First-principles data

clean Ta(110), surface Ta atom (bonded to 10 Ta, and to F and 3 C of the adsorbate; 0.1 Å above the adsorbate-free surface's top heavy atom) beside reacted hexafluorobutadiene (split into 4 × F (on Ta) and C4F2 (on Ta)), coverage = 0.81/nm2
functional: RPBE ΔSCF on r²SCAN+rVV10 geometries
remark: its lab check passed, but had no case like this; other products may be lower
core-level Ta 4f7/2 binding energy (from the Fermi level, calibrated to one measured line): 22.50 eV
core-level Ta 4f7/2 binding-energy shift (relative to the substrate's own line): 0.94 eV

clean cubic TaN(100) in a distorted geometry, surface Ta atom (bonded to 5 N, and to Cl and W of the adsorbate; 0.4 Å below the adsorbate-free surface's top heavy atom; one of 2 alike) beside intact adsorbed WCl5, coverage = 0.65/nm2
functional: PBEsol ΔSCF on r²SCAN+rVV10 geometries
remark: its lab check passed, but had no case like this; the thin slab distorts; the surface is metastable, as it has a lower form; the slab is probably too thin, so it may be 0.4 eV off; its calibration, in a metal, may not carry over
core-level Ta 4f7/2 binding energy (from the Fermi level, calibrated to one measured line): 23.86 eV